First-principles data

FeAsO (P2₁/c, #14) was studied in DFT (r2SCAN), where its elastic stiffness C11 equals 205 GPa, its elastic stiffness C12 equals 59.5 GPa, its elastic stiffness C13 equals 80.4 GPa, its elastic stiffness C22 equals 179 GPa, its elastic stiffness C23 equals 50.8 GPa and its elastic stiffness C33 equals 170 GPa.
Bi3Sb2 (Cm) was studied in r²SCAN+rVV10, where its elastic stiffness C46 equals 8.4 GPa.
Within r²SCAN+rVV10, InTe₃ (Cmcm, #63) is found to have an elastic stiffness C11 of 74.7 GPa, an elastic stiffness C12 of 19.8 GPa, an elastic stiffness C13 of 58.4 GPa, an elastic stiffness C22 of 45.7 GPa, an elastic stiffness C23 of 17.8 GPa and an elastic stiffness C33 of 74.4 GPa.
Within DFT (r2SCAN), Zn₄Ca₂Ba (Immm, #71) is found to have an elastic stiffness C11 of 35.8 GPa, an elastic stiffness C12 of 25.7 GPa, an elastic stiffness C13 of 25.2 GPa, an elastic stiffness C22 of 54.6 GPa, an elastic stiffness C23 of 26.4 GPa and an elastic stiffness C33 of 43.4 GPa.
rhombohedral Ir₃Te₈ was studied in r²SCAN+rVV10, where its elastic stiffness C11 equals 150 GPa, its elastic stiffness C12 equals 41.9 GPa, its elastic stiffness C13 equals 47.0 GPa, its elastic stiffness C33 equals 150 GPa, its elastic stiffness C44 equals 71.1 GPa and its elastic stiffness C14 equals 11.0 GPa.
Within DFT (r2SCAN), AlFe₆Si₅ (Immm, #71) is found to have an elastic stiffness C44 of 160 GPa, an elastic stiffness C55 of 178 GPa and an elastic stiffness C66 of 159 GPa.
Within DFT (r2SCAN), RbY(TeO3)2 (Pnma) is found to have an elastic stiffness C11 of 39.0 GPa, an elastic stiffness C12 of 23.0 GPa, an elastic stiffness C13 of 12.6 GPa, an elastic stiffness C22 of 125 GPa, an elastic stiffness C23 of 24.3 GPa and an elastic stiffness C33 of 23.9 GPa.
RuCoS₄ (P2₁/c, #14) was studied in DFT (r2SCAN), where its elastic stiffness C44 equals 89.8 GPa, its elastic stiffness C55 equals 82.3 GPa, its elastic stiffness C66 equals 80.7 GPa, its elastic stiffness C15 equals -16.1 GPa, its elastic stiffness C25 equals -8.1 GPa and its elastic stiffness C35 equals 22.3 GPa.
VO₁₂S₃ (P1̄, #2) was studied in r²SCAN+rVV10, where its elastic stiffness C24 equals 1.1 GPa, its elastic stiffness C25 equals 1.8 GPa, its elastic stiffness C26 equals -0.4 GPa, its elastic stiffness C34 equals -1.7 GPa, its elastic stiffness C35 equals -8.7 GPa and its elastic stiffness C36 equals -1.4 GPa.
MgBi₂O₄ (C2/m, #12) was studied in DFT (r2SCAN), where its elastic stiffness C46 equals 4.0 GPa.
Within r²SCAN+U, MoTaMg₂O₆ (P2₁/m, #11) is found to have an elastic stiffness C11 of 299 GPa, an elastic stiffness C12 of 98.5 GPa, an elastic stiffness C13 of 140 GPa, an elastic stiffness C22 of 329 GPa, an elastic stiffness C23 of 108 GPa and an elastic stiffness C33 of 337 GPa.
C₁₄H₁₄MnN₂O₅S₂ (C2/c, #15) was studied in r²SCAN+rVV10, where its elastic stiffness C46 equals -1.6 GPa.
ZnPt₆Y (P4/mmm, #123) was studied in DFT (r2SCAN), where its elastic stiffness C11 equals 272 GPa, its elastic stiffness C12 equals 171 GPa, its elastic stiffness C13 equals 174 GPa, its elastic stiffness C33 equals 280 GPa, its elastic stiffness C44 equals 94.0 GPa and its elastic stiffness C66 equals 81.9 GPa.
Pt₇HfCa₂As₃ (I4̄m2, #119) was studied in DFT (r2SCAN), where its elastic stiffness C11 equals 205 GPa, its elastic stiffness C12 equals 102 GPa, its elastic stiffness C13 equals 120 GPa, its elastic stiffness C33 equals 211 GPa, its elastic stiffness C44 equals 47.3 GPa and its elastic stiffness C66 equals 41.8 GPa.
Ti₃Er₂Si₄ (P4₁2₁2, #92) was studied in DFT (r2SCAN), where its elastic stiffness C11 equals 220 GPa, its elastic stiffness C12 equals 81.1 GPa, its elastic stiffness C13 equals 60.3 GPa, its elastic stiffness C33 equals 255 GPa, its elastic stiffness C44 equals 83.1 GPa and its elastic stiffness C66 equals 110 GPa.
PdRhSr₂Ba₆ (Fm3̄m, #225) was studied in DFT (r2SCAN), where its elastic stiffness C11 equals 27.3 GPa, its elastic stiffness C12 equals 8.7 GPa and its elastic stiffness C44 equals 9.3 GPa.
Within r²SCAN+U, infinite-layer FeSrO₂ is found to have an elastic stiffness C11 of 250 GPa, an elastic stiffness C12 of 141 GPa, an elastic stiffness C13 of 44.6 GPa, an elastic stiffness C33 of 156 GPa, an elastic stiffness C44 of 49.8 GPa and an elastic stiffness C66 of 123 GPa.
Within DFT (r2SCAN), Mo4Cr (I4/m) is found to have an elastic stiffness C11 of 401 GPa, an elastic stiffness C12 of 161 GPa, an elastic stiffness C13 of 114 GPa, an elastic stiffness C33 of 444 GPa, an elastic stiffness C44 of 96.2 GPa and an elastic stiffness C66 of 137 GPa.
Ta₂AuS₆ (C2/m, #12) was studied in r²SCAN+rVV10, where its elastic stiffness C11 equals 41.6 GPa, its elastic stiffness C12 equals 10.1 GPa, its elastic stiffness C13 equals 19.3 GPa, its elastic stiffness C22 equals 216 GPa, its elastic stiffness C23 equals 35.2 GPa and its elastic stiffness C33 equals 174 GPa.
Within r²SCAN+rVV10, MnAu3Te4 (P-43m) is found to have an elastic stiffness C11 of 51.9 GPa, an elastic stiffness C12 of 30.4 GPa and an elastic stiffness C44 of 17.2 GPa.
Within DFT (r2SCAN), HgCu₂SiS₄ (I4̄2m, #121) is found to have an elastic stiffness C11 of 109 GPa, an elastic stiffness C12 of 70.9 GPa, an elastic stiffness C13 of 66.9 GPa, an elastic stiffness C33 of 100 GPa, an elastic stiffness C44 of 39.5 GPa and an elastic stiffness C66 of 46.5 GPa.
Within DFT (r2SCAN), TiMg₂O₄ (Pbam, #55) is found to have an elastic stiffness C11 of 333 GPa, an elastic stiffness C12 of 76.4 GPa, an elastic stiffness C13 of 43.3 GPa, an elastic stiffness C22 of 281 GPa, an elastic stiffness C23 of 102 GPa and an elastic stiffness C33 of 388 GPa.
Within DFT (r2SCAN), TaHf₅N₆ (C2/m, #12) is found to have an elastic stiffness C44 of 208 GPa, an elastic stiffness C55 of 202 GPa, an elastic stiffness C66 of 151 GPa, an elastic stiffness C15 of -69.3 GPa, an elastic stiffness C25 of 57.3 GPa and an elastic stiffness C35 of 0.7 GPa.
Na₂GeS₃ (P2₁/c, #14) was studied in DFT (r2SCAN), where its elastic stiffness C44 equals 14.1 GPa, its elastic stiffness C55 equals 13.1 GPa, its elastic stiffness C66 equals 9.5 GPa, its elastic stiffness C15 equals 2.0 GPa, its elastic stiffness C25 equals -2.4 GPa and its elastic stiffness C35 equals -5.9 GPa.